Computed values

Q: What does r2SCAN give for V_Si near the SiO2/Si0.75Ge0.25(001) interface (Si0.75Ge0.25 pseudomorphic to Si) (z = 0.9 Å into Si0.75Ge0.25, with z = 0 at interface 1, site surrounded by 2 O and 2 Si nearest neighbours) (remark: one site in one model; shallow levels aren't counted; the defect moves or rebonds away from this site; includes a wider rearrangement of the stack)?
A: The stable charge with the Fermi level at the VBM of Si0.75Ge0.25 is 0.00 e and the stable charge with the Fermi level at the CBM of Si0.75Ge0.25 is -1 e.